First-principles data

O vacancy decorated with 2 H near the interface of amorphous SiO2 on amorphous InGaZnO4 (model no. 2), 6.6 Å into the amorphous InGaZnO4 from interface 1 by hybrid DFT (HSE06) (remark: one site in one model; a nearby site is lower; a lower state of another sort isn't counted; a lower structure may be missing; the passivant doesn't stay bonded at the defect; includes a wider rearrangement of the stack; an unsure charge correction; not checked against measurements) -> energy gained by binding 2 separate interstitial H atoms from 5.0 Å into a-InGaZnO4 (positive if bound), EF at the top of the a-InGaZnO4 valence band 3.59 eV